Crystal  Space group  Theory  Computed largest eigenvalue gap in the neighborhood of the Fermi level [eV]  Computed energy of the lowest unoccupied state relative to the highest occupied state [eV]
CdZn₃S₂Te₂  Pm  DFT-r2SCAN  0.875  0.875